r²SCAN+D3(BJ)-ATM predicts that a neutral vacancy on the Pd sublattice (VPd) in pyrite-type palladium dinitride (Pa3̄) (supercell of 48 atoms, under palladium-rich conditions) (remark: doubtful) has a defect formation enthalpy ΔH_f of -0.05 eV.